Simulation summary

According to PET-MAD-S 1.6 (machine-learned potential), cubic HfO2 [Fm-3m] has an energy per atom referenced to the P21/c structure of 82.44 meV atom⁻¹. According to PET-OMat-S (machine-learned potential), 1T-ZrSe2 [P-3m1, #164] (remark: doubtful: it includes the strain energy of another functional's geometry) has an energy per atom referenced to the P21/c structure of -112.0 meV atom⁻¹. At the r²SCAN+D4 level, NaSb [F-43m] (remark: doubtful: it includes the strain energy of another functional's geometry) shows an energy per atom referenced to the P21/c structure of 1046 meV atom⁻¹. According to rigid-ion Morse (force field), rutile-type ZrO2 [P42/mnm] has an energy per atom referenced to the P21/c structure of -71.57 meV atom⁻¹. According to GFN1-xTB (tight binding), ZrS2 [Pca21, #29] has an energy per atom referenced to the P21/c structure of 0.93 meV atom⁻¹. At the PBE level, α-WO3 [P4/nmm, #129] shows an energy per atom referenced to the P21/c structure of 4.27 meV atom⁻¹. At the PBEsol level, Bi2O3 [P-4b2, #117] shows an energy per atom referenced to the P21/c structure of 259.3 meV atom⁻¹.